First-principles data

Task: estimate the HSE06 result for BiSr8Sb3O2 in Amm2 (remark: doubtful: it includes the strain energy of another functional's geometry).
Answer: alloy formation enthalpy from the I4/mmm parent compounds Sr4Bi2O and Sr4Sb2O -1.448 meV atom⁻¹